First-principles data

Within r2SCAN shifted to the HSE06 gap, IrSb₂ (P2₁/c) is found to have a refractive index for 589 nm light polarised parallel to the b-axis of 4.66, a refractive index at 589 nm normal to the bc plane of 4.93 and a n (E ∥ c, λ = 589 nm) of 4.86.